First-principles data

## Pd$_{3}$Te$_{2}$ (P2$_{1}$/m)
DFT (r2SCAN) results
bulk modulus B: 55 GPa

## BiPt$_{6}$O$_{8}$ (Pm-3)
DFT (r2SCAN) results
G-modulus: 54 GPa
E-modulus: 148 GPa

## Sb2SiSe5 (P-1)
r2SCAN+rVV10 results
magnetic moment: 0.00 μB per atom

## LiVO$_{2}$ (I4$_{1}$/amd)
r2SCAN+U results
maximum atomic magnetic moment μ$_{max}$: 1.47 μ_B
net magnetization: 0.00 T
energy gain of the FM state over the most stable alternative spin configuration: -42 meV per magnetic atom

## MgSn$_{2}$VO$_{6}$ (R3)
r2SCAN+U results
ρ: 5.88 g/cc
formation energy with respect to competing phases: 89 meV per atom

## Zr$_{2}$Fe$_{3}$Al (P6$_{3}$/mmc)
DFT (PBEsol) results
formation energy: -0.40 eV/atom

## TaMnCo$_{2}$ (Fm-3m)
DFT (r2SCAN) results
bulk modulus B: 203 GPa

## CaPtTl$_{2}$ (Cmcm)
DFT (r2SCAN) results
bulk modulus B: 64 GPa

## SrInSbO$_{5}$ (P2$_{1}$2$_{1}$2$_{1}$), no spin
DFT (r2SCAN) results
ρ: 6.39 g/cc
E$_{coh}$: 4.76 eV/atom

## Sc2VON2 (P3m1)
DFT (r2SCAN) results
ρ: 4.80 g/cc
formation energy with respect to competing phases: 98 meV per atom
E$_{coh}$: 6.46 eV/atom

## PtGaTaTe$_{5}$ (P2$_{1}$/m)
r2SCAN+rVV10 results
maximum atomic magnetic moment μ$_{max}$: 0.57 μ_B
net magnetization: 0.00 T
abs(P(E$_{F}$)): 0.00 %
energy gain of the FM state over the most stable alternative spin configuration: -28 meV per magnetic atom

## PdSi6 (C2/m)
DFT (r2SCAN) results
ρ: 3.38 g/cc
formation energy with respect to competing phases: 36 meV per atom
E$_{coh}$: 4.70 eV/atom
total DOS at the Fermi energy: 0.11 per eV per atom

## LaOsCl (P-3m1)
r2SCAN+rVV10 results
average volume per atom: 26.9 Å^3/atom

## VAg$_{2}$As$_{2}$ (C2/m)
r2SCAN+rVV10 results
remark: the magnetic order is undecided
maximum atomic magnetic moment μ$_{max}$: 0.74 μ_B
net magnetization: 0.00 T
abs(P(E$_{F}$)): 0.00 %
energy gain of the FM state over the most stable alternative spin configuration: -2 meV per magnetic atom

## SrMgH$_{4}$ (Cmc2$_{1}$)
DFT (r2SCAN) results
G-modulus: 29 GPa
E-modulus: 70 GPa

## TiFeCoSn (F-43m)
DFT (r2SCAN) results
ρ: 8.32 g/cc
formation energy with respect to competing phases: 57 meV per atom
E$_{coh}$: 4.57 eV/atom
total DOS at the Fermi energy: 0.32 per eV per atom